First-principles data

Crystal & Space group & System & Theory & Remark & Energy of formation [eV] \\
\hline
Co12Hf2Si7 & P-6 & neutral cobalt vacancy (9-fold site), vs. pure elements, 42 atoms/cell & r²SCAN & doubtful: the cells may be in different spin or electronic states, so their differences needn't come from the stated change & 1.42 \\
Pd4La2Ge3As & P4mm & neutral germanium vacancy (site 3 of 3), vs. pure elements, 30 atoms/cell & SevenNet-0 (machine-learned potential) & - & 1.27 \\